Computed values

When Mn3GaN (Pm-3m) is calculated with LAK, the DOS within ~0.2 eV of E_F is 0.382 states/eV per atom, the spin polarization near E_F is -63.26 % and the largest single-site spin moment (m_max) is 3.805 μ_B. As measured, it has an ordered moment of 2.34 μB (cubic, for Mn, 4.2 K). When Ge1 Pd4 Si1 (P-6m2) (6 GPa) is calculated with GGA-PBEsol, the DOS within ~0.2 eV of E_F is 0.490 states/eV per atom. When Co1 Mg1 O4 Pt2 (P2/m) is calculated with LDA (remark: doubtful: the average over energy may be far from the value at the Fermi level itself, and can even change the other way), the DOS within ~0.2 eV of E_F is 0.614 states/eV per atom. When BiRuO3 (R3c) (-0.75% uniaxial strain along [0001]) is calculated with GGA-PBE, the DOS within ~0.2 eV of E_F is 0.682 states/eV per atom, the E_strained − E_unstrained is 0.274 meV per atom and the σ (uniaxial, tension positive) is -0.754 GPa. When La2 O6 Ru1 Sc1 (P4/mmm) (1.5 GPa) is calculated with GGA-PBEsol, the DOS within ~0.2 eV of E_F is 0.338 states/eV per atom. We ran WC on Au2 Th1 (P6/mmm) and found that its DOS within ~0.2 eV of E_F is 0.622 states/eV per atom and its Fermi-surface average of v_F is 4.793 10⁵ m/s. We ran rev-vdW-DF2 on PtCrSTe (R3m) and found that its DOS within ~0.2 eV of E_F is 0.501 states/eV per atom, its Fermi-surface average of v_F is 3.720 10⁵ m/s, its spin polarization near E_F is 65.42 % and its largest single-site spin moment (m_max) is 2.563 μ_B. We ran GGA-PBEsol on a free-standing 2D crystal of Cl6 Ir1 Ru1 (+2% uniaxial strain along the shortest lattice vector) and found that its DOS within ~0.2 eV of E_F is 0.872 states/eV per atom, its spin polarization near E_F is -91.85 %, its largest single-site spin moment (m_max) is 0.637 μ_B, its E_strained − E_unstrained is 0.751 meV per atom and its 2D uniaxial stress σ (positive in tension) is 0.531 N/m. When Co2Si (P63/mmc) (at 6 GPa) is calculated with SCAN, the DOS within ~0.2 eV of E_F is 0.682 states/eV per atom. When Ta1 W2 (Fmmm) (biaxial ε_∥ = -1.2%, (001) plane) is calculated with GGA-PBE, the DOS within ~0.2 eV of E_F is 0.448 states/eV per atom, the Fermi-surface average of v_F is 7.635 10⁵ m/s, the E_strained − E_unstrained is 6.316 meV per atom and the mean biaxial stress (tension positive) is -5.253 GPa. We ran GGA-PBEsol on Fe3 Ni2 (C2/m) (uniaxial [001] strain of -2.25%, laterally clamped) and found that its DOS within ~0.2 eV of E_F is 1.139 states/eV per atom, its spin polarization near E_F is -35.99 %, its largest single-site spin moment (m_max) is 2.439 μ_B and its σ (uniaxial, tension positive) is -9.306 GPa. When unstrained Fe0.6Ni0.4 (alloy, Fm-3m) is measured, the ordered moment is 2.44 μB (polycrystal, for Fe, 298 K, disordered, neutron scattering). When Re1 W1 (R-3m) (16 GPa) is calculated with LDA, the DOS within ~0.2 eV of E_F is 0.817 states/eV per atom and the enthalpy relative to the CsCl-type phase is 167.2 meV per atom. When Ga1 N1 (Fm-3m) (with the lattice vectors of ScN) is calculated with PW91 (remark: doubtful), the DOS within ~0.2 eV of E_F is 0.122 states/eV per atom. When Fe1 Mn1 (P4/mmm) (uniaxial [001] strain of +2.4%, laterally clamped) is calculated with r²SCAN (remark: doubtful), the DOS within ~0.2 eV of E_F is 1.455 states/eV per atom, the Fermi-surface average of v_F is 3.238 10⁵ m/s, the E_strained − E_unstrained is 7.637 meV per atom and the σ (uniaxial, tension positive) is 10.23 GPa. We ran GGA-PBE on ZrTiNbN3 (Imm2) (-0.8% biaxial strain in the (001) plane) and found that its DOS within ~0.2 eV of E_F is 0.398 states/eV per atom, its E_strained − E_unstrained is 2.320 meV per atom and its mean biaxial stress (tension positive) is -4.202 GPa. When D03 Fe3Ga is calculated with r²SCAN, the DOS within ~0.2 eV of E_F is 0.933 states/eV per atom, the Fermi-surface average of v_F is 2.974 10⁵ m/s, the spin polarization near E_F is -63.94 % and the largest single-site spin moment (m_max) is 2.557 μ_B. In the lab, Fe3Ga (Fm-3m) shows an ordered moment of 1.5 μB (for Fe, 298 K, site A). When Al3 In1 (P-6m2) (with the lattice vectors of CdAl3) is calculated with WC (remark: doubtful), the DOS within ~0.2 eV of E_F is 0.415 states/eV per atom and the Fermi-surface average of v_F is 11.99 10⁵ m/s. We ran GFN1-xTB (tight binding) on C2 Si3 (Imm2) (20 GPa) and found that its DOS within ~0.2 eV of E_F is 0.252 states/eV per atom. When Li1 O3 Os1 (R-3c) (biaxial ε_∥ = +3%, (0001) plane) is calculated with RPBE, the DOS within ~0.2 eV of E_F is 0.520 states/eV per atom. When Cu2MnGaTe4 (I-4) (-1.6% biaxial strain in the (001) plane) is calculated with GGA-PBEsol, the DOS within ~0.2 eV of E_F is 0.281 states/eV per atom, the spin polarization near E_F is 98.66 %, the largest single-site spin moment (m_max) is 3.754 μ_B, the E_strained − E_unstrained is 1.868 meV per atom and the mean biaxial stress (tension positive) is -0.771 GPa. We ran GGA-PBEsol on Se2 Sn1 Te2 Zr1 (P2/m) and found that its DOS within ~0.2 eV of E_F is 0.378 states/eV per atom. When S4 Ti1 V1 (P-3m1) (biaxial ε_∥ = -2.4%, (0001) plane) is calculated with SCAN, the DOS within ~0.2 eV of E_F is 0.268 states/eV per atom, the spin polarization near E_F is 6.85 % and the largest single-site spin moment (m_max) is 0.975 μ_B. We ran GGA-PBEsol on Cd3 Se2 Te1 (I4/mmm) and found that its DOS within ~0.2 eV of E_F is 0.254 states/eV per atom. When NiFe2 (Fm-3m) is calculated with r²SCAN, the DOS within ~0.2 eV of E_F is 0.764 states/eV per atom, the Fermi-surface average of v_F is 3.437 10⁵ m/s, the spin polarization near E_F is -67.67 % and the largest single-site spin moment (m_max) is 3.083 μ_B. We ran PBE+D2 on Ge1 Ni2 Si1 (Pmm2) (+2% uniaxial strain parallel to [100]) and found that its DOS within ~0.2 eV of E_F is 0.321 states/eV per atom and its Fermi-surface average of v_F is 5.728 10⁵ m/s. We ran r2SCAN+rVV10 on Pd1 Pt1 Si2 (Pmn21) (applied [001]–[100] shear of +1.12%) and found that its DOS within ~0.2 eV of E_F is 0.214 states/eV per atom. When N2 Si1 Zn1 (P-6m2) is calculated with PBE+D3(BJ), the DOS within ~0.2 eV of E_F is 0.274 states/eV per atom and the Fermi-surface average of v_F is 4.970 10⁵ m/s. When Ge2 Ru6 Si1 (P-6) (biaxial ε_∥ = +0.5%, (0001) plane) is calculated with LDA, the DOS within ~0.2 eV of E_F is 0.820 states/eV per atom, the E_strained − E_unstrained is 0.893 meV per atom and the mean biaxial stress (tension positive) is 2.038 GPa. We ran GGA-PBE on IrPdNi2Si4 (Pm) (+2% biaxial strain in the (010) plane, other dimensions held) and found that its DOS within ~0.2 eV of E_F is 0.297 states/eV per atom. When ScBN2 (Pmmn) is calculated with rev-vdW-DF2, the DOS within ~0.2 eV of E_F is 0.162 states/eV per atom. When a free-standing 2D crystal of S2 Ta1 (ε_biax = +1.6% in plane) is calculated with GGA-PBEsol, the DOS within ~0.2 eV of E_F is 0.754 states/eV per atom, the E_strained − E_unstrained is 8.175 meV per atom and the average in-plane stress σ_2D (+ tensile, − compressive) is 2.484 N/m. When Co4 Dy1 Fe1 (P-6m2) (biaxial ε_∥ = -0.5%, (0001) plane) is calculated with GGA-PBEsol, the DOS within ~0.2 eV of E_F is 2.033 states/eV per atom, the spin polarization near E_F is -79.71 %, the largest single-site spin moment (m_max) is 4.600 μ_B, the E_strained − E_unstrained is 0.399 meV per atom and the mean biaxial stress (tension positive) is -1.275 GPa.